Calculated properties

Within r2SCAN, RbCrVCl6 [P-31c, #163] (remark: doubtful) is found to have a CBM effective mass of 4.70 m₀.
Within WC, GaAlPAs [P3m1, #156] (+1.5% (0001) biaxial strain) is found to have a hole effective mass m_h* harmonically averaged over directions of 0.195 m₀, an E_strain of 5.295 meV/atom and an average in-plane stress (tensile positive) of 2.523 GPa.
Within HLE17, Na2GeI4 [I4/mmm, #139] is found to have a hole effective mass m_h* harmonically averaged over directions of 0.189 m₀.
Within MACE-MPA-0 (machine-learned potential), Ni2Cu3 [Immm, #71] (-1% (100) biaxial strain) is found to have a mean atomic volume of 11.4 Å3/atom.